| crystal | space group | case | functional | remark | result | expt. |
|---|---|---|---|---|---|---|
| hexagonal diamond Si | P63/mmc | - | DFT (r2SCAN) | - | lattice constant a 3.829 Å; lattice constant c 6.336 Å | a = 3.8, c = 6.28 Å (Si(IV), hexagonal hP4, 293 K, metastable phase) |
| tetragonal PdTeI | P4<sub>2</sub>/mmc, tetragonal | Br<sub>Te</sub> center, substitution level 1/8 | hybrid DFT (HSE06) | doubtful: the cells may differ in a second way, such as a distortion that only some of them made, so their differences needn't come from the stated change | substitution energy 0.18 eV | - |
| cubic Co<sub>3</sub>Ga | Fm-3m, cubic | - | DFT (PBEsol) | - | density of states within about 0.4 eV of the Fermi level 1.210 states/eV per atom; spin polarisation near the Fermi level -64.88 %; largest spin moment on one atom 1.677 μB | - |
| tetragonal HfZr<sub>2</sub>C<sub>3</sub> | I4/mmm, tetragonal | P<sub>C</sub> center (next to 4 Hf and 2 Zr), substitution level 1/15 | DFT (PBEsol) | - | substitution energy 0.02 eV | - |
| monoclinic Mg<sub>3</sub>Au<sub>2</sub>Ag<sub>2</sub> | C2/m, monoclinic | Zn<sub>Mg</sub> center (next to 2 Ag, 6 Au and 6 Mg), substitution level 1/12 | DFT (PBEsol) | - | substitution energy 0.62 eV | - |
| trigonal CsTlZn<sub>2</sub>Sb<sub>2</sub> | P-3m1, trigonal | (11-20) slab, slab thickness = 11.3 Å | DFT (r2SCAN) | - | ionization potential 3.73 eV | - |
| BaCoSi2 | - | (100) film, about 10 Å thick (on the ordered crystal's own axes), with Ca for the outermost Ba | DFT (r2SCAN) | - | theoretical band gap 0.00 eV | - |
| MnNi4Ge | C2/m | (100) surface, 15.0 Å film | DFT (PBEsol) | - | work function 4.59 eV | - |
| tetragonal HgGeSb<sub>2</sub> | I-42d, tetragonal | Al<sub>Ge</sub> center, substitution level 1/10 | r²SCAN+D3(BJ)-ATM | - | substitution energy -0.44 eV | - |
| orthorhombic CsZnTlF<sub>4</sub> | Fmm2, orthorhombic | - | DFT (PBEsol) | - | mean electron mass 0.58 electron masses | - |
| trigonal HfTiP | P31m, trigonal | V<sub>P</sub><sup>×</sup> center (next to 3 Hf and 6 Ti), 27 atoms per supercell, pure elements as reference | rev-vdW-DF2 | doubtful: it includes the strain energy of another functional's geometry | defect formation energy 4.19 eV | - |
| rhombohedral Y<sub>3</sub>NO<sub>3</sub> | R-3m, rhombohedral | P<sub>N</sub> center, substitution level 1/4 | DFT (r2SCAN) | - | lattice constant a 6.833 Å; lattice constant c 16.88 Å; mean distance from the doped site to its 4 nearest neighbours 2.624 Å; change in volume per atom 3.313 % | - |
| tetragonal Zr<sub>4</sub>NbGa<sub>3</sub> | I4/mcm, tetragonal | (101) slab, slab thickness = 7.0 Å | DFT (r2SCAN) | - | theoretical band gap 0.00 eV | - |
| cubic MnFe<sub>2</sub>Ge | F-43m, cubic | (110) slab, slab thickness = 6.0 Å | hybrid DFT (HSE06) | doubtful: it includes the strain energy of another functional's geometry | surface energy 1.07 J/m² | - |
| rhombohedral Mg<sub>3</sub>HgTe<sub>3</sub>Se | R3m, rhombohedral | - | DFT (r2SCAN) | - | bulk modulus 39 GPa | - |
| orthorhombic CaNbBi<sub>2</sub>O<sub>8</sub> | Cmmm, orthorhombic | (010) slab, slab thickness = 10.7 Å | HSE12 | - | work function 6.10 eV | - |
| In3As2Sb | P63mc | - | BEEF-vdW | - | theoretical gap between filled and empty levels 0.000 eV | - |
| monoclinic Na<sub>2</sub>PdO<sub>3</sub> | C2/m, monoclinic | - | DD-RSH-CAM | - | theoretical widest gap near the Fermi level 3.869 eV; theoretical gap between filled and empty levels 3.869 eV | - |
| Ag<sub>2</sub>Sn | - | (100) slab, thickness t ≈ 7 Å | hybrid DFT (HSE06) | - | work function 4.23 eV | - |
| trigonal CuBi<sub>4</sub>Te<sub>7</sub> | P-3m1, trigonal | Ge<sub>Bi</sub> center (site 2 of 2), substitution level 1/12 | r²SCAN+D3(BJ) | - | lattice constant a 4.272 Å; lattice constant c 23.92 Å; mean distance from the doped site to its 6 nearest neighbours 3.023 Å; change in volume per atom -1.778 % | - |
| monoclinic Mg<sub>4</sub>TeSeCl<sub>4</sub> | C2/m, monoclinic | - | HSE06+D3(BJ) | - | theoretical band gap 2.54 eV | - |
| RhAu<sub>4</sub> | - | (101) slab, around 10 Å thick, {531} surface in the parent cubic setting, substitutional Cu on the outermost Au sites | DFT (r2SCAN) | doubtful | density of states within about 0.2 eV of the Fermi level 0.710 states/eV per atom | - |
| trigonal Hf<sub>3</sub>TaAl<sub>2</sub>C<sub>2</sub> | P3m1, trigonal | Zr<sub>Hf</sub> center (site 2 of 3), substitution level 1/12 | PET-MAD-S 1.6 (machine-learned potential) | - | substitution energy 0.08 eV | - |
| orthorhombic BaSrAu<sub>2</sub>Sn<sub>2</sub> | Imm2, orthorhombic | - | DFT (PBEsol) | - | energy of formation -0.69 eV per atom | - |
| Ti2In | I4/mmm | - | mBEEF | - | density of states within about 0.4 eV of the Fermi level 0.827 states/eV per atom | - |
| tetragonal Ir<sub>2</sub>CoNi | I4/mmm, tetragonal | - | hybrid DFT (HSE06) | - | density of states within about 0.4 eV of the Fermi level 0.448 states/eV per atom; spin polarisation near the Fermi level -25.31 %; largest spin moment on one atom 2.401 μB | - |
| Pt2B | Fddd | neutral H interstitial, 24-atom cell, B-rich | DFT (r2SCAN) | - | defect formation energy 0.59 eV | - |
| tetragonal V<sub>4</sub>W<sub>3</sub>Cr | P4/mmm, tetragonal | (110) slab, slab thickness = 8.5 Å | r²SCAN+rVV10 | - | work function 4.96 eV | - |
| orthorhombic WMo<sub>3</sub>S<sub>4</sub>Se<sub>4</sub> | Imm2, orthorhombic | Fe<sub>Mo</sub> center (next to 3 S and 3 Se), substitution level 1/6 | r²SCAN+rVV10 | - | net spin moment of the cell 2 μB; largest spin moment on one atom 2.523 μB | - |
| monoclinic ZnN<sub>6</sub> | C2, monoclinic | Ge<sub>N</sub> center (site 6 of 8), substitution level 1/48 | BLYP | - | net spin moment of the cell 1 μB; largest spin moment on one atom 0.386 μB | - |
| Hf3Zr4VN8 | R-3m | neutral V-on-Zr antisite (site 2 of 2), 32-atom cell | SOGGA | - | density of states within about 0.4 eV of the Fermi level 0.365 states/eV per atom; spin polarisation near the Fermi level 12.30 %; net spin moment of the cell 5.211 μB; largest spin moment on one atom 1.687 μB | - |
| orthorhombic SrMg<sub>2</sub>Rh | Cmcm, orthorhombic | (001) slab, slab thickness = 12.0 Å | DFT-LDA | - | density of states within about 0.2 eV of the Fermi level 0.440 states/eV per atom | - |